Computed values

surface reaction H2* + O* → OH* + H* on the Ru(10-11) surface; harmonic transition-state theory on optB88-vdW//rev-vdW-DF2 (remark: the same calculation in rev-vdW-DF2 missed its lab check on barriers); log10 of the forward reaction rate per site in s⁻¹ at unit coverages and 200 °C 2.4; log10 of the forward reaction rate per site in s⁻¹ at unit coverages and 300 °C 4.1; log10 of the forward reaction rate per site in s⁻¹ at unit coverages and 400 °C 5.4; 300 °C reverse rate constant per site at unit coverages, log10(k/s⁻¹) 3.7
NH3* → NH2* + H* on Mo(110) already carrying 1.1 × 10¹⁴ C6H6/cm², 1.75 nm² cell; harmonic transition-state theory on rev-vdW-DF2 (remark: this method missed its lab check on clean surfaces' barriers); log10 of the rate constant of the forward reaction in s⁻¹ at 200 °C 5.7; log10 of the rate constant of the forward reaction in s⁻¹ at 300 °C 6.9; log10 of the rate constant of the forward reaction in s⁻¹ at 400 °C 7.7; 300 °C reverse rate constant per site at unit coverages, log10(k/s⁻¹) -1.0